According to RPBE, a single Ir adatom on Ag(111) under 3% of biaxial compression (remark: the same calculation in r2SCAN+rVV10 missed its lab check on metal adatoms; functionals disagree on its spin) has an adsorption energy relative to the free atom (negative = bound) of -2.596 eV.

At the r2SCAN+rVV10 level, an isolated Ni adatom on Cu(100) under 1.5% biaxial tensile strain (remark: this method missed its lab check on metal adatoms) shows an adsorption energy relative to the free atom (negative = bound) of -3.469 eV.

According to RPBE, a manganese adatom on tantalum (100) (remark: the same calculation in r2SCAN+rVV10 missed its lab check on metal adatoms; functionals disagree on its spin) has an adsorption energy relative to the free atom (negative = bound) of -3.169 eV.

At the r2SCAN+rVV10 level, Pt/Ir(111) (single adatom, 3% biaxial compression) (remark: this method missed its lab check on metal adatoms) shows an adsorption energy relative to the free atom (negative = bound) of -5.072 eV.